Within the study of a defect (r²SCAN, against HSE06's band edges), a Tl_Pb center in rhombohedral lead scandium tantalum oxide is found to have an energy of formation of the defect with the Fermi energy at the gap centre, in the growth limit that favours it of -0.27 eV and an E_peak of the acceptor emission of 2.15 eV. Within the study of a defect (r²SCAN, against HSE06's band edges), F on O's site in Na2Al2Si3O10 (P-1) is found to have an energy of formation of the defect with the Fermi energy at the gap centre, in the growth limit that favours it of -0.07 eV. A Na_Cd center in Cd₃O₂Cl₂ (P2₁/c, monoclinic) was studied in the study of a defect (r²SCAN, against HSE06's band edges, with one trapped carrier's self-interaction removed), where its energy of formation of the defect with the Fermi energy at the gap centre, in the growth limit that favours it equals 1.59 eV. Within the study of a defect (r²SCAN+rVV10, against HSE06's band edges), a Hᵢ center in Li₂ThTe₃ (C2/m, monoclinic) is found to have an energy of formation of the defect with the Fermi energy at the gap centre, in the growth limit that favours it of 1.31 eV. Within the study of a defect (r²SCAN, against HSE06's band edges), a Hᵢ center in Li₃Mg₂SbTe₂ (I4̄m2, tetragonal) is found to have an energy of formation of the defect with the Fermi energy at the gap centre, in the growth limit that favours it of 1.90 eV and a H⁺ interstitial formation energy at the valence band edge of 0.91 eV. A Sb_Te center in KAlTe₂ (I4/mcm, tetragonal) was studied in the study of a defect (r²SCAN+rVV10, against HSE06's band edges), where its energy of formation of the defect with the Fermi energy at the gap centre, in the growth limit that favours it equals 1.08 eV. A Ge_V center in Al₂RhV₃O₁₂ (C2/m, monoclinic) was studied in the study of a defect (r²SCAN, against HSE06's band edges), where its energy of formation of the defect with the Fermi energy at the gap centre, in the growth limit that favours it equals 1.19 eV, its peak emission energy Eem of the defect equals 1.55 eV and its classical capture barrier equals 1.68 eV. Within the study of a defect (r²SCAN, against HSE06's band edges, with one trapped carrier's self-interaction removed), As on Se's site in Li3AlSe3 (P3m1) is found to have an energy of formation of the defect with the Fermi energy at the gap centre, in the growth limit that favours it of -0.27 eV. Within the study of a defect (r²SCAN, against HSE06's band edges), interstitial H in SrSn3S4 (Cm) is found to have an energy of formation of the defect with the Fermi energy at the gap centre, in the growth limit that favours it of 1.37 eV. Within the study of a defect (r²SCAN+rVV10, against HSE06's band edges), interstitial H in orthorhombic Bi2Se3 (Pnma) is found to have an energy of formation of the defect with the Fermi energy at the gap centre, in the growth limit that favours it of 0.94 eV. Interstitial H in Cs2AgSbCl6 (R-3m) was studied in the study of a defect (r²SCAN+rVV10, against HSE06's band edges), where its energy of formation of the defect with the Fermi energy at the gap centre, in the growth limit that favours it equals 1.66 eV and its H⁺ interstitial formation energy at the valence band edge equals 0.49 eV. Se on As's site in chalcopyrite MgSiAs2 (I-42d) was studied in the study of a defect (r²SCAN, against HSE06's band edges), where its energy of formation of the defect with the Fermi energy at the gap centre, in the growth limit that favours it equals 1.21 eV.